DFT results

- amorphous SiBCN network in which 8% of the atoms are hydrogen (simulation cell Si$_{28}$B$_{24}$N$_{54}$C$_8$H$_{10}$), one CO molecule, most favorable site in one cell, center to nearest glass atom 2.71 Å before insertion, shortest contact after insertion 2.39 Å for C–H: r2SCAN on r2SCAN+rVV10 geometries (remark: not checked against measurements; the glass is a bond-switching model; for the intact gas, which may also react with the glass) incorporation energy E$_{inc}$ (free-gas reference, negative means bound) -0.01 eV
- Ru interstitial in a-HfO$_2$, charge q = +3, E$_F$ − E$_{VBM}$ = E$_g$/2, mean of the per-cell minimum-energy sites: PBEsol on r2SCAN geometries (remark: not checked against measurements; a learned potential made the glass) formation energy in the Ru-rich limit (bulk Ru reference) 3.44 eV, dissolution energy with respect to a free Ru atom -4.33 eV
- an extra Ru atom in amorphous HfSiO4, charge +1, Fermi level at mid-gap, mean over cells' lowest sites: r2SCAN+rVV10 on r2SCAN geometries (remark: not checked against measurements; a learned potential made the glass) formation energy in the Ru-rich limit (bulk Ru reference) 3.09 eV, dissolution energy with respect to a free Ru atom -3.58 eV
- B- and P-doped silica glass with B:P:Si = 3:2:14 (simulated as Si$_{28}$B$_6$P$_4$O$_{75}$), one H2 molecule, most favorable site in one cell, center to nearest glass atom 2.75 Å before insertion, shortest contact after insertion 2.51 Å for H–O: r2SCAN+rVV10 (remark: not checked against measurements; the glass is a bond-switching model) incorporation energy E$_{inc}$ (free-gas reference, negative means bound) -0.15 eV, vibrational zero-point contribution to the solution energy E$_{sol}$ 0.08 eV
- hexagonal TaN (P-6m2), Al$_{\mathrm{N}}$: DFT-r2SCAN (remark: not checked against measurements; may not be converged with the cell's size) Al impurity formation energy, referenced to bulk Al and N$_2$ 9.92 eV
- excess La atom in a SiC:H dielectric with 42% H, q = 0, average of the lowest-energy sites of the cells: HSE06 on r2SCAN geometries (remark: not checked against measurements; the glass is a bond-switching model; charge or spin leaves the guest in some cells; the glass settled further in some cells) dissolution energy with respect to a free La atom -2.81 eV
- TaSi2 (P6222), Cu on Ta's site: optB86b-vdW on r2SCAN geometries (remark: not checked against measurements) solution energy of Cu relative to bulk Cu and bulk Ta 3.06 eV
- Si$_4$O$_5$N$_2$ in the amorphous state, one CO2 molecule, most favorable site in one cell, center to nearest glass atom 2.58 Å before insertion, shortest contact after insertion 2.68 Å for C–O: r2SCAN on r2SCAN+rVV10 geometries (remark: not checked against measurements; a learned potential made the glass; for the intact gas, which may also react with the glass) incorporation energy E$_{inc}$ (free-gas reference, negative means bound) 0.04 eV